First-principles data

triclinic Ta$_{2}$Y$_{5}$LaO$_{14}$ in #1, close pair; HSE06; calculated maximum bandgap in the neighbourhood of the Fermi energy: 5.219 eV; calculated occupied-unoccupied gap: 5.219 eV